Computed values

molecule of O2 occupying an interstice in an amorphous oxide of Ga and Zn in the atomic ratio 1:2, at a site beside a void where it rests at charge 0 as a triplet O2 molecule, with O bonded to no metal, and O bonded to no metal by HSE (remark: a learned potential made the glass; not checked against measurements, and a related check on crystals missed; one site in one model; includes a lasting rearrangement of the glass) -> correlation energy U including structural relaxation 0.24 eV
a-InZnO (In:Zn = 1:2), Zn atom (bonded to 4 O; to 5 O without the defect; 2.25 Å from the defect) at an O vacancy (charge +2; the missing O was bonded to 2 In and 2 Zn; nearest metals In at 2.2 Å, Zn at 2.3 Å, Zn at 2.4 Å, In at 2.6 Å and Zn at 3.4 Å) by LAK on r2SCAN geometries (remark: such values missed their lab check; a learned potential made the glass; includes a lasting rearrangement of the glass) -> ⁶⁷Zn quadrupole coupling constant (C_Q) 36.0 MHz
non-crystalline InGaZnO4 carrying 6.9 OH per nm² of surface, N atom (in C8H25N4Sn; bonded to H, 2 C and Sn; donating an H bond to O) of reacted Sn(NMe2)4 (turned into C8H25N4Sn (with H from the slab, on Ga and O)), coverage 0.86 per nm² by HSE06 ΔSCF on r2SCAN+rVV10 geometries (remark: not checked against measurements; one small patch, and a learned potential made the glass; the surface is metastable, as it has a lower form; other products may be lower) -> XPS chemical shift of N 1s relative to nitrogen bonded to 2 C and Sn in gaseous tetrakis(dimethylamino)tin 1.44 eV
acid hydrolysis of the Si–N bond in the silicon nitride cluster model SiF3-N(SiH3)2 by H3O⁺ in aqueous solution, 3 further explicit waters, etchant at 1 mol/L, an alternative to the lowest path found, associative path by PBE0-D3(BJ)/SMD//B3LYP-D4 (remark: this method missed its lab check; ωB97M-V's Si-N barriers are far below those from measured etch rates) -> activation free energy at 25 °C (largest rise from the reactants or any earlier minimum) 68.7 kJ mol⁻¹
single Cr atom adsorbed on a suspended 2H-MoSe2 monolayer by r2SCAN+rVV10 (remark: such values missed their lab check) -> (1+/0) level relative to the valence band maximum 0.88 eV, donor ionization energy (1+/0) 0.69 eV, position of the +1/0 defect transition level relative to E_vac -4.70 eV
AlHBr2 adsorbed on Al/Sc-terminated Al3Sc(111) by rev-vdW-DF2 (remark: this method missed its lab check on binding energies; some starts fell apart, so it may be short-lived) -> harmonic free energy of adsorption at 10 Pa and 200 °C -0.66 eV, harmonic free energy of adsorption at 10 Pa and 300 °C -0.41 eV, harmonic free energy of adsorption at 10 Pa and 400 °C -0.17 eV
sinoite (Si2N2O), silicon–oxygen divacancy (VSi–VO), charge -1, spin 1/2, about C1 symmetry, nucleus: Si with 1 O at 1.64 Å and 3 N at 1.69 to 1.76 Å, 1.69 Å from the atom with the most spin by DD-PBE0 on HSE06 geometries (remark: the isotropic part lacks core polarization) -> A_iso(²⁹Si) 34.5 MHz, ²⁹Si anisotropic hyperfine parameter b (with A∥ = a + 2b) -2.39 MHz
zincblende BP, substitutional antimony on the boron site (SbB), charge +1, 1 unpaired electron, no free-carrier scattering, 1e20 defects/cm³ by r2SCAN + T-matrix and Boltzmann transport (remark: this method missed its lab check on dopants that give free carriers; leaves out scattering by the defect's spin or reorientation) -> phonon thermal conductivity at 300 K with the defect's mass mismatch but unchanged force constants 136 W/(m K), LTC at 300 K with the defect modelled solely by changes in interatomic force constants 188 W/(m K)
process Te(CF3)Cl(g) + e⁻ → Te(CF3)(g) + Cl⁺(g) + 2e⁻ by CCSD(T)//ωB97X-D3(BJ) (remark: not checked against measurements) -> thermodynamic energy threshold E_thr at 0 K 15.43 eV
an intermediate of the gas-phase ligand exchange Cu(acac)2 + AlH3 → CuH(acac) + AlH2(acac), doublet, with both the old and the new bonds; acac: acetylacetonate by ωB97M-V//ωB97X-D3(BJ) (remark: not checked against measurements) -> H_rel (298 K, separated reactants as zero) -124.9 kJ mol⁻¹
gaseous (3-dimethylaminopropyl)dimethylindium (InMe2(dmp)), N atom (bonded to 3 C and In), isolated molecule by RPBE ΔSCF on r2SCAN+rVV10 geometries (remark: its lab check passed, but lacked some of these elements) -> N 1s binding energy (referenced to the vacuum level, calibrated to one measured line) 405.43 eV, N 1s chemical shift referenced to the nitrogen atom bonded to 3 H in the free NH3 molecule -0.09 eV
decomposition of adsorbed CCO to adsorbed CO and adsorbed atomic carbon on the Ir(111) surface by harmonic transition-state theory on rev-vdW-DF2 (remark: this method missed its lab check on barriers) -> log10 kf(200 °C) in s⁻¹ 7.7, log10 kf(300 °C) in s⁻¹ 8.6, log10 kf(400 °C) in s⁻¹ 9.2, log10 of the backward rate constant in site⁻¹ s⁻¹ at 300 °C and unit coverages 1.9
ZrO2 (Pca2₁) doped with Ce at 6.25% of the cation sublattice, (111) film at +1% biaxial strain, one quasi-random Zr30Ce2O64 cell by r2SCAN+rVV10 (remark: not checked against measurements) -> unit-cell edge length a 5.310 angstrom, lattice constant b 5.111 angstrom, unit-cell edge c 5.129 angstrom
monoclinic HfO2, substitutional gold on the hafnium site (AuHf), net spin 0 μB at charge -3 and 1 μB at charge -4 by DD-r2SCAN (remark: it has rearranged away from the named sites; one charge is never the lowest (negative U); from an extrapolated curve; such values missed their lab check) -> reorganization energy in charge state -4, from the optimized geometry of charge state -3 1.38 eV, Huang–Rhys factor for lattice relaxation after the charge-state change -3 → -4, evaluated in charge state -4 63
the gas-phase reaction MoOCl4 + Si(OOH)(OSiH3)3 → MoO(OOSi(OSiH3)3)Cl3 + HCl, second reactant: a molecular model of a hydroperoxide; surface modeled: silica by transition-state theory with Eckart tunneling on ωB97M-V//ωB97X-D3(BJ) (remark: not checked against measurements) -> log10 k_HPL at 100 °C (k in cm³/molecule/s) -18.4, log10 k_HPL at 200 °C (k in cm³/molecule/s) -18.0, log10 k_HPL at 300 °C (k in cm³/molecule/s) -17.8, log10 k_HPL at 400 °C (k in cm³/molecule/s) -17.6
diamond cubic Si (Fd-3m), Co on Si's site, charge 0, spin 1/2, about C3v symmetry, nucleus: Si with 1 Co at 2.31 Å and 3 Si at 2.35 Å, 2.31 Å from the atom with the most spin by DD-PBE0 on HSE06 geometries (remark: not fully relaxed; may be spin-contaminated; the isotropic part lacks core polarization) -> A_iso(²⁹Si) -64.5 MHz, ²⁹Si anisotropic hyperfine parameter b (with A∥ = a + 2b) -13.9 MHz
CHOH adsorbed on the Al-terminated Al3Ti(110) surface by optB88-vdW//rev-vdW-DF2 (remark: the same calculation in rev-vdW-DF2 missed its lab check) -> reaction energy to form it from the gases CH4, H2O and H2 1.74 eV
aqueous-phase ligand exchange between [TaO(OH)3(H2O)2] and H3PO4 yielding [Ta(HPO4)(OH)3(H2O)2] + H2O, ligand, in any protonation state: phosphate by ωB97M-V/C-PCM//B3LYP-D4 with no outer waters (remark: not checked against measurements, and ωB97M-V/SMD's mean absolute error on binding constants is 8.1 log units) -> log_10 K (25 °C) 7.7
polar orthorhombic Hf0.5Zr0.5O2 (space group Pca2_1) with 3.12% of the cations replaced by Gd and 1.56% of the anions replaced by F, stress-free, one quasi-random Zr16Hf15GdO63F cell by r2SCAN+rVV10 (remark: not checked against measurements) -> mean electronic dielectric constant 4.85
clean Co(0001) surface, surface Co atom (bonded to 9 Co, and to S of the adsorbate; 0.1 Å above the adsorbate-free surface's top heavy atom; one of 2 alike) beside intact adsorbed EtSH, coverage 1.19 per nm² by RPBE ΔSCF on r2SCAN+rVV10 geometries (remark: its lab check passed, but had no case like this; its calibration, in a metal, may not carry over; at best metastable, as a reacted form is lower; about the mean of a spin-split line) -> Co 2p3/2 BE (vs. EF, one-point calibration to experiment) 778.20 eV
gaseous Zr(NH2)3, name: triamidozirconium by B2GP-PLYP-D3(BJ)//ωB97X-D3(BJ) (remark: not checked against measurements) -> vertical ionization energy 5.77 eV, adiabatic ionisation energy 5.74 eV, adiabatic EA 0.20 eV, vertical detachment energy (VDE) of the anion 0.37 eV
Cu_Ni in NiAl(110) (Al/Ni-terminated, site depth 0.2 Å) by RPBE on rescaled rev-vdW-DF2 geometries (remark: the same calculation in rev-vdW-DF2 missed its lab check on pure metals) -> incorporation energy of Cu in place of Ni with respect to crystalline Cu and ferromagnetic crystalline Ni 0.44 eV, E_seg (vs. equivalent site 4.2 Å deep, negative when this site is preferred) -0.38 eV
gaseous InO2⁺, singlet, cation of: indium dioxide by ωB97X-D3(BJ) (remark: a ground state's spin is unsure) -> Hirshfeld charge on In 1.23 e, Hirshfeld atomic charge of each O -0.12 e
hexagonal SiC (P6_3mc), Tl_Si at a single Shockley stacking fault (1SSF) of type (4,2) on (0001), 6H polytype, Zhdanov numbers counted towards the Si face, charge -1 by r²SCAN -> Bader charge on Tl at the site closest to the fault plane 0.80 e, nearest-neighbor distance of Tl on the site nearest the fault plane 2.162 angstrom, Bader charge of Tl far from the fault 0.79 e, shortest interatomic distance to Tl at a site far from the fault 2.165 angstrom